DFT-r2SCAN gives PtInSi2 (P1, no. 1) a magnetic moment of 0.00 μB/atom.
r2SCAN+rVV10 gives Ni2Au2Se5 (P21/c) (remark: the magnetic order is undecided) a magnetic moment of 0.04 μB/atom.
DFT-r2SCAN gives PdNbO4 (P21/c, no. 14) a magnetic moment of 0.00 μB/atom.
r2SCAN+rVV10 gives LaNbV2Se5 (P1) a magnetic moment of 0.00 μB/atom.
r2SCAN+rVV10 gives Zn3AlSb3 (P-6m2, no. 187) a magnetic moment of 0.00 μB/atom.
DFT-r2SCAN predicts that Pd2HfO6 (P-3m1) has a magnetic moment of 0.00 μB/atom.
r2SCAN+U predicts that Ni2SiO5 (C2, no. 5) has a magnetic moment of 0.00 μB/atom.
r2SCAN+rVV10 gives Zn4P2S (P42/nmc, no. 137) a magnetic moment of 0.00 μB/atom.
DFT-r2SCAN gives Co2CuGe3 (C2/m, no. 12) a magnetic moment of 0.00 μB/atom.
DFT-r2SCAN gives InGa3O6 (P21/c) a magnetic moment of 0.00 μB/atom.
r2SCAN+U gives Li8Mn3Si4O15 (P21, no. 4) a magnetic moment of 0.00 μB/atom.
r2SCAN+rVV10 predicts that TbMnAsTe (Pmmn) (remark: 4f moments left out) has a magnetic moment of 0.00 μB/atom.
r2SCAN+rVV10 predicts that Al2SnAs2 (Amm2, no. 38) has a magnetic moment of 0.00 μB/atom.
r2SCAN+rVV10 predicts that Li2TlBi (Fm-3m, no. 225) has a magnetic moment of 0.00 μB/atom.
r2SCAN+rVV10 gives SiTeO5 (C2, no. 5) a magnetic moment of 0.00 μB/atom.
DFT-r2SCAN gives Al4BC (P3m1, no. 156) a magnetic moment of 0.00 μB/atom.